{"formula": "HfSeTe", "sg": "Cm", "xc": "HSEsol", "remark": "doubtful: the average over energy may be far from the value at the Fermi level itself, and can even change the other way", "DOS within ~0.4 eV of E_F [states/eV per atom]": 0.084}